Formula	Symmetry	System	Functional	Longest center-to-vertex distance in the V coordination polyhedron [angstrom]	Strain perpendicular to the (001) plane [%]
Magnéli phase V5O9	P-1	+0.8% biaxial strain in the (001) plane	PBEsol	2.117	-0.633